Simulation summary

r2SCAN+rVV10 gives ThTeS (space group P-62m) a formation energy of -1.90 eV/atom.

r²SCAN gives MgPtIn (space group F-43m) a computed band gap of 0.00 eV.